Computed values

| compound | space group | case | theory | remark | result | measured |
|---|---|---|---|---|---|---|
| monoclinic Pt3Ta5Si8 | #6 | (001)-plane biaxial strain: +0.75% | DFT (r2SCAN) | - | volume 15.2 Å³ per atom | - |
| AlCu | Pm-3m | - | DFT (PBE) | doubtful: it includes the strain energy of another functional's geometry | formation energy -0.15 eV per atom | AlCu (C2/m): formation enthalpy = -9.8 kcal/mol, or -0.212 eV/atom (298 K) |